Computed values

## PtZnGa (P42/mmc)
DFT-r2SCAN results
absorption of a small sphere in water (400 to 700 nm): 25 μm²/μm³
absorption of a small sphere in water (700 to 1350 nm): 2.3 μm²/μm³

## MgBe13 (Fm-3c)
DFT-r2SCAN results
absorption of a small sphere in water (400 to 700 nm): 12 μm²/μm³
absorption of a small sphere in water (700 to 1350 nm): 3.3 μm²/μm³

## Hf3NiRh2Al3 (P-62m)
DFT-r2SCAN results
absorption of a small sphere in water (400 to 700 nm): 12 μm²/μm³
absorption of a small sphere in water (700 to 1350 nm): 4.2 μm²/μm³

## Ni2As (Cmc21)
DFT-r2SCAN results
absorption of a small sphere in water (400 to 700 nm): 19 μm²/μm³
absorption of a small sphere in water (700 to 1350 nm): 4.3 μm²/μm³

## CaY2Zn3 (P4/mmm)
DFT-r2SCAN results
absorption of a small sphere in water (400 to 700 nm): 19 μm²/μm³
absorption of a small sphere in water (700 to 1350 nm): 7.4 μm²/μm³

## NbFe4Al3 (P4/mmm)
DFT-r2SCAN results
absorption of a small sphere in water (400 to 700 nm): 11 μm²/μm³
absorption of a small sphere in water (700 to 1350 nm): 5.8 μm²/μm³

## Zr4RuN2 (Cmcm)
DFT-r2SCAN results
absorption of a small sphere in water (400 to 700 nm): 16 μm²/μm³
absorption of a small sphere in water (700 to 1350 nm): 4.8 μm²/μm³

## ZrCo2SiB (I4mm)
DFT-r2SCAN results
absorption of a small sphere in water (400 to 700 nm): 17 μm²/μm³
absorption of a small sphere in water (700 to 1350 nm): 5.2 μm²/μm³

## NiCu4Zn4 (I4/mmm)
DFT-r2SCAN results
absorption of a small sphere in water (400 to 700 nm): 22 μm²/μm³
absorption of a small sphere in water (700 to 1350 nm): 3.1 μm²/μm³

## Ba2MgAg3Sb4 (P-4m2)
r²SCAN+rVV10 results
absorption of a small sphere in water (400 to 700 nm): 11 μm²/μm³
absorption of a small sphere in water (700 to 1350 nm): 10 μm²/μm³

## Pd4CuSb (Cmmm)
DFT-r2SCAN results
absorption of a small sphere in water (400 to 700 nm): 24 μm²/μm³
absorption of a small sphere in water (700 to 1350 nm): 5.5 μm²/μm³

## HfNbMoZn (P4mm)
DFT-r2SCAN results
absorption of a small sphere in water (400 to 700 nm): 10 μm²/μm³
absorption of a small sphere in water (700 to 1350 nm): 4.3 μm²/μm³

## Fe2Co4AlSi (R-3m)
DFT-r2SCAN results
absorption of a small sphere in water (400 to 700 nm): 12 μm²/μm³
absorption of a small sphere in water (700 to 1350 nm): 7.8 μm²/μm³

## Y4NiAl12 (Im-3m)
DFT-r2SCAN results
absorption of a small sphere in water (400 to 700 nm): 11 μm²/μm³
absorption of a small sphere in water (700 to 1350 nm): 4.6 μm²/μm³

## AuInSb (P3m1)
r²SCAN+rVV10 results
absorption of a small sphere in water (400 to 700 nm): 7.6 μm²/μm³
absorption of a small sphere in water (700 to 1350 nm): 2.4 μm²/μm³

## PtAlO2 (P63/mmc)
DFT-r2SCAN results
absorption of a small sphere in water (400 to 700 nm): 22 μm²/μm³
absorption of a small sphere in water (700 to 1350 nm): 6.1 μm²/μm³

## DyCuCd (P-62m)
DFT-r2SCAN results
absorption of a small sphere in water (400 to 700 nm): 21 μm²/μm³
absorption of a small sphere in water (700 to 1350 nm): 7.2 μm²/μm³

## TaRu3 (Pm-3m)
DFT-r2SCAN results
absorption of a small sphere in water (400 to 700 nm): 8.9 μm²/μm³
absorption of a small sphere in water (700 to 1350 nm): 3.3 μm²/μm³

## Na2AuSn3 (P63/mmc)
DFT-r2SCAN results
absorption of a small sphere in water (400 to 700 nm): 9.4 μm²/μm³
absorption of a small sphere in water (700 to 1350 nm): 2.6 μm²/μm³

## Sc2MgHfN (P4/mmm)
DFT-r2SCAN results
absorption of a small sphere in water (400 to 700 nm): 17 μm²/μm³
absorption of a small sphere in water (700 to 1350 nm): 5.6 μm²/μm³

## Ca2CrH6 (Fm-3m)
DFT-r2SCAN results
absorption of a small sphere in water (400 to 700 nm): 2.5 μm²/μm³
absorption of a small sphere in water (700 to 1350 nm): 0.67 μm²/μm³

## Hf2ZrAl (P4/mmm)
DFT-r2SCAN results
absorption of a small sphere in water (400 to 700 nm): 13 μm²/μm³
absorption of a small sphere in water (700 to 1350 nm): 4.2 μm²/μm³

## Ir3GaAl2 (P4/mmm)
DFT-r2SCAN results
absorption of a small sphere in water (400 to 700 nm): 15 μm²/μm³
absorption of a small sphere in water (700 to 1350 nm): 6.3 μm²/μm³

## Ba3Pd4P4 (Pmmm)
DFT-r2SCAN results
absorption of a small sphere in water (400 to 700 nm): 16 μm²/μm³
absorption of a small sphere in water (700 to 1350 nm): 9.9 μm²/μm³

## YTaIr (Imma)
DFT-r2SCAN results
absorption of a small sphere in water (400 to 700 nm): 13 μm²/μm³
absorption of a small sphere in water (700 to 1350 nm): 5.0 μm²/μm³

## Zr6Os7Ga16 (Fm-3m)
DFT-r2SCAN results
absorption of a small sphere in water (400 to 700 nm): 20 μm²/μm³
absorption of a small sphere in water (700 to 1350 nm): 4.9 μm²/μm³

## La2NiSi2 (C2/m)
DFT-r2SCAN results
absorption of a small sphere in water (400 to 700 nm): 15 μm²/μm³
absorption of a small sphere in water (700 to 1350 nm): 5.8 μm²/μm³

## CaMg5Zn2 (Immm)
DFT-r2SCAN results
absorption of a small sphere in water (400 to 700 nm): 12 μm²/μm³
absorption of a small sphere in water (700 to 1350 nm): 3.0 μm²/μm³

## BiSb4S8 (F-43m)
r²SCAN+rVV10 results
absorption of a small sphere in water (400 to 700 nm): 7.1 μm²/μm³
absorption of a small sphere in water (700 to 1350 nm): 0.54 μm²/μm³

## Ta6Nb5W (Immm)
DFT-r2SCAN results
absorption of a small sphere in water (400 to 700 nm): 15 μm²/μm³
absorption of a small sphere in water (700 to 1350 nm): 4.8 μm²/μm³

## BaCa4Ge3 (P4/mmm)
DFT-r2SCAN results
absorption of a small sphere in water (400 to 700 nm): 12 μm²/μm³
absorption of a small sphere in water (700 to 1350 nm): 3.8 μm²/μm³

## MgAgSn (I4/mmm)
DFT-r2SCAN results
absorption of a small sphere in water (400 to 700 nm): 12 μm²/μm³
absorption of a small sphere in water (700 to 1350 nm): 1.3 μm²/μm³